Simulation summary

a shorted capacitor of polar (Pca21) HfO2 (001) between W(110) electrodes, 8 cation planes thick, bcc W strained to fit the film, abrupt single-domain model, polarization counted from cubic fluorite, with 1/2 O removed and 1/2 N added for each outermost cation at its top interface, polarized toward the top interface, at the interface that the polarization points away from by r2SCAN+rVV10 (remark: not checked against measurements) => surface density of contacts between the film's O and the electrode's W 19.1 per nm², closest O(film)···W(electrode) contact 2.06 angstrom, mean contact distance between the film's oxygen and the electrode's tungsten atoms 2.19 angstrom, surface density of contacts between the film's Hf and the electrode's W 29.3 per nm², closest Hf(film)···W(electrode) contact 2.93 angstrom, mean contact distance between the film's hafnium and the electrode's tungsten atoms 3.44 angstrom